* substitutional gold on an hafnium site in a-Hf41Si11N48, sample mean, one value per site: RPBE on r2SCAN geometries (remark: not checked against measurements; a learned potential made the glass; some hops differ from the host atom's; some hops end in hardly any well; sites were chosen for an easy hop of the host's atom) vacancy-hop activation energy relative to Hf self-diffusion (migration barrier difference minus binding energy) -0.62 eV